Calculated properties

When the Si₂CGe(110) surface in I4̄2d (7.0 Å thick layer) is calculated with rev-vdW-DF2, the work function is 4.81 eV. When the (110) surface of TiNbGe4 in F222 (4.3 Å film) is calculated with LDA, the work function is 4.61 eV. We ran r2SCAN on a neutral S vacancy (site 2 of 5) in a sheet of Ti₃S₅Se (periodic cell with 27 atoms) (remark: doubtful) and found that its work function is 5.44 eV. When a thin (110)-oriented layer of NiAl (ca. 12 Å thick, outermost aluminum exchanged for platinum) is calculated with PBEsol, the work function is 5.27 eV. We ran revPBE on the ordered PdGe₀.₅Si₀.₅(100) surface in Pmn2₁ (7.0 Å thick layer) and found that its work function is 4.28 eV. We ran PBEsol on the CoNiSi₂(100) surface in P2₁ (13.2 Å thick layer) and found that its work function is 5.03 eV. When the TiV₃Al₂C₂(112̄0) surface in P3m1 (4.4 Å thick layer) is calculated with PBEsol, the work function is 3.97 eV. When the Mg₂AuCd(110) surface in Fm3̄m (9.4 Å thick layer) is calculated with PBE+D3(BJ), the work function is 4.05 eV. We ran r2SCAN on the Ti₂CSn MAX phase(112̄0) surface (6.3 Å thick layer) and found that its work function is 3.61 eV. We ran PBE on the Pd₂AgSn₂(112̄0) surface in P3m1 (8.9 Å thick layer) and found that its work function is 4.51 eV. We ran rev-vdW-DF2 on a neutral Te vacancy (next to 2 Hf and 1 Ti) in a sheet of HfTiTe4 (36-atom cell) and found that its work function is 4.79 eV. In the lab, Bi (α-As type, R-3m) shows a work function of 4.3 eV. We ran PBE on the (10-11) surface of rhombohedral Bi in R-3m (7.5 Å film) and found that its work function is 4.28 eV.